{"compound": "CdMg₃O₆Zn₂", "space_group": "C222, No. 21", "system": "Cd_{Zn}× defect, 24-atom supercell, elemental reference states", "method": "r2SCAN+D3(BJ)", "defect formation energy [eV]": 1.17}
{"compound": "GaGePt₆", "space_group": "I4̄2m, No. 121", "system": "V_{Ga}× defect, 32-atom supercell, elemental reference states", "method": "r²SCAN", "defect formation energy [eV]": 2.66}
{"compound": "AlS₃Y₄", "space_group": "Cmmm, No. 65", "system": "Yᵢ× defect, 32-atom supercell, elemental reference states", "method": "PBEsol", "defect formation energy [eV]": 4.27}
{"compound": "MoTa₃", "space_group": "Immm, No. 71", "system": "V_{Mo}× defect, 36-atom simulation cell, Ta-rich chemical potentials", "method": "r²SCAN", "defect formation energy [eV]": 2.96}
{"compound": "Hf5Ga2Sb", "space_group": "Fmmm", "system": "neutral Sb-on-Ga antisite, 32-atom cell, from the pure elements", "method": "PBEsol", "defect formation energy [eV]": -0.31}
{"compound": "Cu₃Mg₂Pd₃", "space_group": "Pmmm, No. 47", "system": "Mg_{Cu}× defect (next to 4 Cu, 4 Mg and 4 Pd), 32-atom supercell, elemental reference states", "method": "PBEsol", "defect formation energy [eV]": -0.23}
{"compound": "ordered W₀.₅Mo₀.₅Al₅", "space_group": "P312, No. 149", "system": "W_{Al}× defect (site 2 of 5), 36-atom supercell, elemental reference states", "method": "r²SCAN", "defect formation energy [eV]": 0.96}
{"compound": "GePdTi", "space_group": "P6̄m2, No. 187", "system": "Ti_{Ge}× defect, 36-atom supercell, elemental reference states", "method": "revTPSS", "remark": "doubtful: it includes the strain energy of another functional's geometry", "defect formation energy [eV]": 1.91}
{"compound": "Sc₄Y", "space_group": "C2/m, No. 12", "system": "V_{Sc}× defect, 30-atom simulation cell, Y-rich chemical potentials", "method": "r²SCAN", "defect formation energy [eV]": 1.70}
{"compound": "ordered Hg₀.₇₅Zn₀.₂₅Se₀.₅Te₀.₅", "space_group": "R3m, No. 160", "system": "V_{Hg}× defect (site 3 of 3), 32-atom supercell, elemental reference states", "method": "PBEsol", "remark": "doubtful", "defect formation energy [eV]": 1.00}
{"compound": "CaGa2SiN4", "space_group": "I-42m", "system": "neutral Si vacancy, 32-atom cell, from the pure elements", "method": "PBEsol+D3(BJ)", "remark": "doubtful: it includes the strain energy of another functional's geometry", "defect formation energy [eV]": 12.02}
{"compound": "Cd₂O₆Sn₃Zn", "space_group": "Cm, No. 8", "system": "Cuᵢ× defect, 24-atom supercell, elemental reference states", "method": "HSE06+D3(BJ)", "remark": "doubtful: it includes the strain energy of another functional's geometry", "defect formation energy [eV]": 1.69}
{"compound": "TaMnPt2", "space_group": "P4/mmm", "system": "neutral Mn vacancy, 32-atom cell, from the pure elements", "method": "r²SCAN", "defect formation energy [eV]": 2.18}
{"compound": "PtS₅Sn₃Te₃", "space_group": "Cm, No. 8", "system": "Oᵢ× defect, 24-atom supercell, elemental reference states", "method": "MACE-MPA-0 (machine-learned potential)", "remark": "doubtful: it includes the strain energy of another functional's geometry", "defect formation energy [eV]": -1.16}
{"compound": "CSi₅", "space_group": "P2/m, No. 10", "system": "V_{Si}× defect (site 3 of 5), 24-atom simulation cell, Si-rich chemical potentials", "method": "r²SCAN", "defect formation energy [eV]": 1.45}
{"compound": "MgPt₂Si₂Sr", "space_group": "P3̄m1, No. 164", "system": "V_{Sr}× defect, 54-atom supercell, elemental reference states", "method": "r²SCAN", "defect formation energy [eV]": 3.91}
{"compound": "Cu2ZrSSeTe", "space_group": "P-1", "system": "neutral Cu-on-S antisite, 24-atom cell, from the pure elements", "method": "r2SCAN+rVV10", "defect formation energy [eV]": 4.52}
{"compound": "Hf5NbN6", "space_group": "P-6m2", "system": "neutral Nb vacancy, 48-atom cell, from the pure elements", "method": "PBEsol", "defect formation energy [eV]": 3.20}
{"compound": "ordered PtSe₁.₆Te₀.₄", "space_group": "P3̄m1, No. 164", "system": "Se_{Pt}× defect (site 1 of 3), 45-atom supercell, elemental reference states", "method": "vdW-DF3-opt2", "remark": "doubtful: it includes the strain energy of another functional's geometry", "defect formation energy [eV]": 1.14}
{"compound": "ordered Ta₀.₁₂₅Nb₀.₈₇₅As₀.₁₂₅P₀.₈₇₅", "space_group": "P2, No. 3", "system": "V_{Nb}× defect (site 3 of 5), 32-atom supercell, elemental reference states", "method": "r²SCAN", "defect formation energy [eV]": 4.45}
{"compound": "Cu₂GeSe₃", "space_group": "P31m, No. 157", "system": "V_{Cu}× defect (site 2 of 2), 36-atom supercell, elemental reference states", "method": "PET-OMAD-S (machine-learned potential)", "defect formation energy [eV]": 0.45}
{"compound": "Ge₃RhSr", "space_group": "I4mm, No. 107", "system": "V_{Sr}× defect, 25-atom supercell, elemental reference states", "method": "BEEF-vdW", "remark": "doubtful: it includes the strain energy of another functional's geometry", "defect formation energy [eV]": 3.36}
{"compound": "Bi₂PtSe", "space_group": "R3̄m, No. 166", "system": "V_{Se}× defect, 28-atom supercell, elemental reference states", "method": "HSE06", "remark": "doubtful: it includes the strain energy of another functional's geometry", "defect formation energy [eV]": 0.64}
{"compound": "GaIn₆Sn₂", "space_group": "C2/m, No. 12", "system": "V_{Sn}× defect, 27-atom supercell, elemental reference states", "method": "PBEsol", "defect formation energy [eV]": 0.54}